At the r2SCAN ΔSCF on r2SCAN+rVV10 geometries level, a surface Zr atom (bonded to 6 O, and to F of the adsorbate; 1.5 Å below the adsorbate-free surface's top heavy atom; one of 2 alike) beside intact adsorbed SiF4 on ZrO₂(1̄11) (monoclinic, hydroxylated, bridging OH at 4.5 nm⁻²) (surface concentration Γ = 0.75 nm⁻²) (remark: its lab check passed, but had no case like this; a bond of the surface opens; less sure for a transition metal in a compound) shows a Zr 3d5/2 binding energy shift relative to the substrate peak of 0.20 eV, a Zr 3d5/2 BE shift from the substrate line (initial-state part only) of 0.07 eV and a final-state term of ΔEB(Zr 3d5/2) relative to the substrate peak of 0.13 eV.